Computed values

SiGe3 (space group P-4m2) by GFN1-xTB (tight binding) (remark: without LO-TO splitting) -> maximum zone-center phonon frequency (no LO-TO splitting) 318 cm^-1
CdSnSeTe, 2D sheet, -1% biaxial strain in its plane by GGA-PBEsol (remark: doubtful: the smearing may have much effect on the result; without LO-TO splitting) -> maximum zone-center phonon frequency (no LO-TO splitting) 173 cm^-1
RbAg2TlSe2 (space group P-3m1) by r²SCAN (remark: without LO-TO splitting) -> maximum zone-center phonon frequency (no LO-TO splitting) 148 cm^-1
Nb-Cr-Mn-Ni compound Nb2CrMn3Ni6 (space group C2/m) by PET-OMat-S (machine-learned potential) (remark: without LO-TO splitting) -> maximum zone-center phonon frequency (no LO-TO splitting) 268 cm^-1
SrNiTeO6 (space group P312) by GGA-PBEsol (remark: without LO-TO splitting) -> maximum zone-center phonon frequency (no LO-TO splitting) 680 cm^-1
Sn3Se4 (tin selenide) (space group C2/m) by MACE-MPA-0 (machine-learned potential) (remark: without LO-TO splitting) -> maximum zone-center phonon frequency (no LO-TO splitting) 159 cm^-1
ZnTiH6 (zinc titanium hydride) (space group Fm-3m) by r²SCAN (remark: without LO-TO splitting) -> maximum zone-center phonon frequency (no LO-TO splitting) 1896 cm^-1
Rh-Al compound Rh5Al3 (space group Cmmm) by GGA-PBEsol (remark: without LO-TO splitting) -> maximum zone-center phonon frequency (no LO-TO splitting) 378 cm^-1
tetragonal CHN (space group I4mm), at 1.5 GPa by PET-OMAD-S+D3(BJ) (machine-learned potential) (remark: without LO-TO splitting) -> maximum zone-center phonon frequency (no LO-TO splitting) 3014 cm^-1
Ti10Mn8FeCu (space group I4/mmm) by GGA-PBEsol (remark: without LO-TO splitting) -> maximum zone-center phonon frequency (no LO-TO splitting) 334 cm^-1
Ir2Ni4Sn2C (iridium nickel tin carbide) (space group P4/mmm) by MACE-MPA-0 (machine-learned potential) (remark: without LO-TO splitting) -> maximum zone-center phonon frequency (no LO-TO splitting) 593 cm^-1
W2Pt4CuNi (space group P4/nmm) by MACE-MPA-0 (machine-learned potential) (remark: without LO-TO splitting) -> maximum zone-center phonon frequency (no LO-TO splitting) 216 cm^-1
HgSnSTe (space group P2/m) by PET-OMAD-S (machine-learned potential) (remark: without LO-TO splitting) -> maximum zone-center phonon frequency (no LO-TO splitting) 177 cm^-1
Mn-Fe-Pd-Ni compound MnFe8Pd2Ni (space group Pmm2) by PET-OMat-S (machine-learned potential) (remark: without LO-TO splitting) -> maximum zone-center phonon frequency (no LO-TO splitting) 268 cm^-1
C6H2I2N2O (space group P2_12_12_1) by rVV10 (remark: without LO-TO splitting) -> maximum zone-center phonon frequency (no LO-TO splitting) 3112 cm^-1
PuSi3 (plutonium silicide) (space group Pm-3m) by r²SCAN (remark: not the ground state; doubtful; without LO-TO splitting) -> maximum zone-center phonon frequency (no LO-TO splitting) 275 cm^-1
Li2Nb2SeS5 (space group Cm) by SevenNet-0 (machine-learned potential) (remark: without LO-TO splitting) -> maximum zone-center phonon frequency (no LO-TO splitting) 389 cm^-1
CdZr3S (cadmium zirconium sulfide) (space group Cmcm) by MACE-MPA-0 (machine-learned potential) (remark: without LO-TO splitting) -> maximum zone-center phonon frequency (no LO-TO splitting) 336 cm^-1
MgHg3SSe3 (space group P3m1) by r²SCAN (remark: without LO-TO splitting) -> maximum zone-center phonon frequency (no LO-TO splitting) 290 cm^-1
Au2CuTiTe4 (gold copper titanium telluride) (space group I-42m) by PET-MAD-S 1.6 (machine-learned potential) (remark: without LO-TO splitting) -> maximum zone-center phonon frequency (no LO-TO splitting) 256 cm^-1
YCo2As2 (yttrium cobalt arsenide) (space group I4/mmm) by r²SCAN (remark: without LO-TO splitting) -> maximum zone-center phonon frequency (no LO-TO splitting) 292 cm^-1
Sn2HgZnS4 (tin mercury zinc sulfide) (space group Cm) by MACE-MPA-0 (machine-learned potential) (remark: without LO-TO splitting) -> maximum zone-center phonon frequency (no LO-TO splitting) 295 cm^-1
Rh-Li compound Rh7Li (space group Fm-3m) by PET-OMat-S (machine-learned potential) (remark: without LO-TO splitting) -> maximum zone-center phonon frequency (no LO-TO splitting) 397 cm^-1
SiSb3 (space group R-3m) by PET-MAD-S 1.6 (machine-learned potential) (remark: without LO-TO splitting) -> maximum zone-center phonon frequency (no LO-TO splitting) 247 cm^-1